DFT results

Ta2Nb2AsP7 (P1) by PBEsol+DMFT -> largest lasting moment of a d shell in the paramagnet 0.073 μB, largest instantaneous moment of a d shell 1.697 μB, mass enhancement of the quasiparticles 1.024
TiTa2W8 (C2/m), (100) surface, 15.6 Å film by DFT-HSE06 -> work function 4.03 eV